{"compound": "K2TeO4", "space_group": "I4/mmm, no. 139", "system": "start: r²SCAN", "method": "GW (G₀W₀@r²SCAN)", "calculated band gap [eV]": 3.88}
{"compound": "Lu14Na4K5RbO26", "space_group": "Pm, no. 6", "method": "r²SCANh", "calculated band gap [eV]": 5.13}